Simulation summary

MoSi2-type FeAl2 (#139) by r2SCAN+DMFT at 600 K with a fixed double counting, paramagnetic, with an assumed rate for phonons (remark: with mostly assumed scattering) -> paramagnet's Seebeck coefficient at 600 K by DMFT 96 μV/K
spinel magnesium indium sulfide by DD-RSH-CAM with spin-orbit coupling -> computed band gap 3.32 eV
cubic RbSm3F10 (#225) by r2SCAN -> density 5.77 g/cm³, energy above competing phases -1 meV/atom
orthorhombic Y3InSe6 (#36) by r2SCAN+rVV10 -> lattice thermal conductivity in its best direction at 300 K by the Boltzmann equation in r2SCAN 2.50 W/(m K)
orthorhombic ScNiGe (#62) by r2SCAN+rVV10 -> shear modulus 71 GPa, Young's modulus 182 GPa
rhombohedral InGeTe3 (#148) by r2SCAN+rVV10 -> density 5.95 g/cm³, energy above competing phases -26 meV/atom, cohesive energy 3.11 eV/atom
scheelite-type barium tungstate by r2SCAN0 -> computed band gap 7.56 eV
InTe (I4/mcm) by PBEsol -> formation energy -0.25 eV per atom; vs measured: formation enthalpy -17.2 kcal/mol (298 K)
orthorhombic Ba2ThSe4 (#55) by DD-RSH-CAM with spin-orbit coupling -> computed band gap 3.18 eV
rhombohedral SbSiTe3 (#148) by r2SCAN+D3 -> volume 32.4 Å³ per atom
hexagonal MoSn2 (#180) by r2SCAN+rVV10 -> plasma frequency along a 2.83 eV, plasma frequency along b 2.83 eV, plasma frequency along c 1.52 eV, highest plasma frequency of any direction 2.83 eV
tetragonal ordered CdTe0.5Se0.5 (#115) by r2SCAN+rVV10 -> volume 31.4 Å³ per atom
Ta3AlC2 MAX phase by HSE06, intrinsic part, bands filled at 300 K -> spin Hall conductivity in HSE06 -692 ħ/e S/cm, spin Hall conductivity in HSE06 with the spin along its own flow 310 ħ/e S/cm
orthorhombic ordered Rb1.5Na0.5Te (#31) by HSE06 -> volume 42.4 Å³ per atom
monoclinic Pr3Bi2Te (#15) by r2SCAN+rVV10 -> volume 34.0 Å³ per atom
rhombohedral ZrSnO3 (#148), (0001) surface by r2SCAN -> ionization energy 5.38 eV
rhombohedral CdAl4As4Se (#160) by r2SCAN -> formation energy -0.64 eV per atom
orthorhombic MgCd2S3 (#44) by r2SCAN+rVV10 -> lattice thermal conductivity in its best direction at 300 K by the Boltzmann equation in r2SCAN 10.11 W/(m K)
hexagonal Ni2Si3 (#194) by r2SCAN -> volume 12.8 Å³ per atom
MgTeO4 (P21/c) by r2SCAN+rVV10 -> formation energy -1.84 eV per atom
tetragonal PbPr2O2 (#139) by r2SCAN -> volume 23.7 Å³ per atom
rhombohedral Zn3In2Te6 (#146) by derived from AMSET without the carriers' screening of phonons (r2SCAN's bands fitted to HSE06's, with spin-orbit coupling), and from the phonons' Boltzmann equation (r2SCAN+rVV10) -> peak figure of merit with electrons at 900 K for the lattice scaled from 300 K 0.492
rhombohedral Mg3Ga2Se6 (#146) by r2SCAN -> magnetic moment 0.00 μB per atom
tetragonal NdRh2Pd4InB (#99) by r2SCAN -> density 10.58 g/cm³, energy above competing phases 13 meV/atom, states at Fermi level 0.36 per eV per atom
TaNb3In2C2 (P3m1) by r2SCAN -> ratio of the second-greatest to the greatest of the three principal plasma energies 1, share of sunlight that a flat surface absorbs 48 %, transmittance of daylight through a film 10 nm thick 24 %, plasmonic quality −ε1/ε2 at 633 nm 0.00, reflectance at 633 nm 46 %, contrast of the reflectance between polarisations at 633 nm 3 points
tetragonal In2SnSe (#122) by r2SCAN+rVV10 (remark: without scattering by electrons) -> lattice thermal conductivity along a at 300 K by the Boltzmann equation in r2SCAN 4.08 W/(m K), lattice thermal conductivity along b at 300 K by the Boltzmann equation in r2SCAN 4.08 W/(m K), lattice thermal conductivity along c at 300 K by the Boltzmann equation in r2SCAN 3.71 W/(m K), mean lattice thermal conductivity with one isotope of each element at 300 K by the Boltzmann equation in r2SCAN 3.98 W/(m K), lattice thermal conductivity in its best direction at 300 K by the Boltzmann equation in r2SCAN 4.08 W/(m K)
tetragonal Ca2CdN2 (#139) by r2SCAN+rVV10 -> bulk modulus 86 GPa
tetragonal Na5GdMo4O16 (#88) by r2SCAN+U with independent particles and r2SCAN+U's gap, at 589 nm -> birefringence at 589 nm, if that lies below the direct gap 0.006, refractive index at 589 nm, if that lies below the direct gap 2.05
monoclinic AsTeS3 (#11) by r2SCAN+rVV10 -> volume 24.1 Å³ per atom
orthorhombic SrAu3In3 (#59) by r2SCAN -> computed band gap 0.00 eV
orthorhombic Pd3Bi2 (#63) by r2SCAN -> formation energy -0.25 eV per atom
rhombohedral Hf2AuAl3 (#166), (01-12) surface by r2SCAN+rVV10 -> surface energy 2.19 J/m²